Computed values

formula	space group	theory	result
Au2Zn2Al	Cmc21, No. 36	r2SCAN	partial DOS of Au 5d states at EF per eV and Au atom 0.054; partial DOS of Zn 3d states at EF per eV and Zn atom 0.005; partial DOS of Al 3p states at EF per eV and Al atom 0.31
Ba3Ni2Ga9	Immm	r2SCAN	partial DOS of Ba 5d states at EF per eV and Ba atom 0.45; partial DOS of Ni 3d states at EF per eV and Ni atom 0.52; partial DOS of Ga 4s states at EF per eV and Ga atom 0.027; partial DOS of Ga 4p states at EF per eV and Ga atom 0.29
BaMg2Zn2Sn2	R-3m, No. 166	r2SCAN	partial DOS of Ba 5d states at EF per eV and Ba atom 0.44; partial DOS of Zn 3d states at EF per eV and Zn atom 0.005; partial DOS of Sn 5s states at EF per eV and Sn atom 0.011; partial DOS of Sn 5p states at EF per eV and Sn atom 0.18
HfTiMnCo	P4mm, No. 99	r2SCAN	partial DOS of Hf 5d states at EF per eV and Hf atom 0.21; partial DOS of Ti 3d states at EF per eV and Ti atom 0.23; partial DOS of Mn 3d states at EF per eV and Mn atom 0.26; partial DOS of Co 3d states at EF per eV and Co atom 0.15